Al-Cu compound AlCu in R-3m, (10-10) face, 5.6 Å film / PBE+rVV10L (remark: doubtful: it includes the strain energy of another functional's geometry) / surface energy: 1.26 J/m²
NbVC (niobium vanadium carbide) in P3m1, (11-20) face, 4.5 Å film / PET-OMat-S (machine-learned potential) / surface energy: 2.87 J/m²